Computed values

PBEsol on r²SCAN+rVV10 geometries predicts that a slab model of the monoclinic HfO2 (111) surface (P21/c, free-standing, 6 cation layers) (clean, 1 La-for-Hf substitution and 1 H interstitial per surface cell of 49 Å², dopants in the outermost cation layer) (remark: the same calculation in r2SCAN+rVV10 missed its lab check) has a segregation energy, E(La at site) − E(La at slab centre) of -2.622 eV per La.
r²SCAN+rVV10 gives a free-standing (110)-cut membrane of rutile-structured TiO2 (P42/mnm) comprising 6 cationic layers (bare 2×1 supercell of 38 Å² with 2 La substituting for Ti and 1 O vacancy, dopants in cation layer 2 from the surface) (remark: this method missed its lab check) a segregation energy, E(La at site) − E(La at slab centre) of -0.159 eV per La.